Simulation summary

Crystal & Space group & Case & Functional & Remark & Result \\
\hline
Co$_{3}$In$_{2}$O$_{8}$ & C2/m, no. 12 & - & DFT-LDA & doubtful: the smearing may have much effect on the result & net magnetization 0.08 μB per atom \\
Sr$_{3}$Mg$_{4}$Y & P4/mmm, no. 123 & neutral Sr$_{\mathrm{i}}$, 32-atom cell, chemical potentials of the pure elements & r²SCAN & - & defect formation enthalpy ΔH$_{f}$ 2.39 eV \\